According to DFT-PBE, ZrNb4C2N3 in R-3m has a calculated band-gap energy of 0.00 eV.

At the GW (G0W0 from PBE) level, ScInN2 in P4/mmm (-3% uniaxial strain along [110], other dimensions held) shows a calculated band-gap energy of 1.41 eV.

According to DFT (LDA), TlO4Cl in F-43m (+3% biaxial strain in the (001) plane, other dimensions held) has a calculated band-gap energy of 4.20 eV.

According to DFT-r2SCAN, TiVO4 in I-4m2 (started as F222) has a calculated band-gap energy of 0.00 eV.

At the HSE03 level, tetragonal KAgTe in P4/nmm (uniaxial strain ∥ [100]: +1.5%) shows a calculated band-gap energy of 1.42 eV.

At the DFT-PBE level, rhombohedral ZrTaGe2 in R-3m shows a calculated band-gap energy of 0.00 eV.

In experiments on CoTa2 (C16, I4/mcm), the band gap is 0 eV (a metal, no gap). According to DFT-PBEsol, cubic CoTa2 in Fm-3m has a calculated band-gap energy of 0.00 eV.

In experiments on unstrained Nb2O5 (phase not stated), the band gap is 3.48 eV. According to DFT-PBEsol, orthorhombic diniobium pentoxide in Pmm2 ((010) plane strained biaxially by +1.6%) has a calculated band-gap energy of 1.39 eV.